cubic K(100)/orthorhombic RuP2(101) interface by r²SCAN+rVV10 -> shortest distance across the interface 2.98 Å, interfacial dipole energy -3.00 eV
orthorhombic Ca3Ti2O7(100)/tetragonal Si3Ge(110) [diamond structure (100)] interface by r²SCAN+rVV10 -> shortest distance across the interface 1.68 Å, interfacial dipole energy -3.51 eV